With r²SCAN, we obtain for an O atom (bonded to 2 Ga and 1 Zn; 2.92 Å from the defect) at interstitial H (charge -1; as a hydroxyl; nearest metals Zn at 2.6 Å, In at 2.8 Å, Ga at 2.9 Å, Ga at 2.9 Å and In at 3.1 Å) in amorphous InGaZnO4 of low density (5.53 g/cm³) (remark: not checked against measurements; a learned potential made the glass; it may ionize in a larger cell; metals trap two of the electrons, and in HSE06 such forms are almost never as stable as charge +1; without the cell's charged background, about 0.2 eV higher per unit of positive charge; with the core hole its sign may differ) an initial-state O 1s core-level binding energy shift relative to the O average in the defect-free film of -0.52 eV and an initial-state contribution to the O 1s binding energy shift, referenced to the same atom with no defect present of -0.03 eV.